Formula, Symmetry, Functional, Result
tetragonal LuMn₂Ge₂, "I4/mmm, No. 139", r²SCAN, mass per unit volume 8.28 g/cc; decomposition energy ΔEd (compound minus competing phases) -20 meV per atom; E_coh 4.21 eV atom⁻¹; density of states at the Fermi level 0.62 per eV per atom
rhombohedral CrTcF₆, "R-3, No. 148", HSE, Eg^HSE06 1.57 eV
BaAg2SiTe4, I-42m, r²SCAN+rVV10, average volume per atom 31 Å3/atom
Y2Ge2O7, C2/m, r²SCAN, calculated electronic band gap 4.8 eV
tetragonal CaO₆, "I-42d, No. 122", r²SCAN, magnetic moment per atom 0.0 μB/atom
rhombohedral Y₃ScO₆, "R-3, No. 148", r²SCAN+U, magnetic moment per atom 0.0 μB/atom
CdMnTe2, Pmc21, r²SCAN+rVV10, formation enthalpy -0.5 eV atom⁻¹
orthorhombic LiFeS₂, "Pna2₁, No. 33", r²SCAN, mass per unit volume 2.65 g/cc; E_coh 3.99 eV atom⁻¹